Simulation summary

| Formula | Case | Theory | Remark | EB(Cl 2p3/2) − EB(Cl 2p3/2, Cl bonded to Hf in HfCl4 gas) [eV] | Initial-state component of the Cl 2p3/2 binding energy shift with respect to Cl bound to Hf in gaseous HfCl4 [eV] | Cl 2p3/2 BE shift due to final-state effects, referenced to Cl bound to Hf in HfCl4 vapor [eV] |
|---|---|---|---|---|---|---|
| HfO2(-111) (monoclinic, hydroxylated, 2.3 terminal OH nm⁻² + 2.3 bridging OH nm⁻²) | Cl atom (in Cl3Hf; bonded to Hf, and to Hf of the surface; Cl-Hf 2.50 Å, Cl-surface Hf 2.69 Å) of the adsorbed product of the step O-H* + HfCl4 → O-HfCl3* + HCl, at a coverage of 0.76/nm² | r2SCAN ΔSCF on r2SCAN+rVV10 geometries | not checked against measurements; the product may have lower forms | -2.20 | -0.95 | -1.25 |